When the V⁺ + OH⁻ ion-pair channel in electron collisions with gas-phase V(OH) is calculated with B2GP-PLYP-D3(BJ)//ωB97X-D3(BJ) (remark: not checked against measurements), the thermochemical threshold energy at 0 K is 9.19 eV.